Computed values

Within DFT-HSE06, Ba2Au3Pb (Pmm2) is found to have a formation enthalpy of -0.65 eV atom⁻¹.
Within PET-OMat-S (machine-learned potential), rhombohedral yttrium aluminum selenide Y2Al2Se (R-3m, rhombohedral) is found to have a formation enthalpy of -0.99 eV atom⁻¹.
Within vdW-DF, orthorhombic tantalum aluminum carbide Ta3AlC (Cmcm, orthorhombic) (remark: doubtful: it includes the strain energy of another functional's geometry) is found to have a formation enthalpy of -0.47 eV atom⁻¹.
AgCu (Pm-3m) was studied in RPA@r2SCAN, where its formation enthalpy equals 0.10 eV atom⁻¹.
monoclinic Ni-Fe compound NiFe5 (P2/m, monoclinic) was studied in DFT-PBEsol (remark: doubtful), where its formation enthalpy equals 0.04 eV atom⁻¹.
Within DFT-HSE06, trigonal hafnium tin oxide HfSn2O6 (P-31m, trigonal) is found to have a formation enthalpy of -2.24 eV atom⁻¹.
tetragonal Ba-Sr-Cd compound BaSr2Cd (I4/mmm, tetragonal) was studied in r2SCAN+SOC, where its formation enthalpy equals -0.18 eV atom⁻¹.
Within SCAN, tetragonal lanthanum osmium aluminum boride LaOs2Al2B (P4/mmm, tetragonal) (remark: doubtful: it includes the strain energy of another functional's geometry) is found to have a formation enthalpy of -0.62 eV atom⁻¹.
orthorhombic Y-Ir-Cd compound Y2Ir2Cd (Immm, orthorhombic) was studied in LAK (remark: doubtful: it includes the strain energy of another functional's geometry), where its formation enthalpy equals -0.78 eV atom⁻¹.
monoclinic Cd2Hg2S3Te (Pc, monoclinic) was studied in DFT (LDA) (remark: doubtful: it includes the strain energy of another functional's geometry), where its formation enthalpy equals -0.39 eV atom⁻¹.
Within optB88-vdW, tetragonal Mo-Pt-Ag compound MoPt2Ag (P4/mmm, tetragonal) (remark: doubtful: it includes the strain energy of another functional's geometry) is found to have a formation enthalpy of -0.21 eV atom⁻¹.
hexagonal titanium tungsten nitride TiWN2 (P-6m2, hexagonal) was studied in DFT-HSE06 (remark: doubtful: it includes the strain energy of another functional's geometry), where its formation enthalpy equals -0.81 eV atom⁻¹.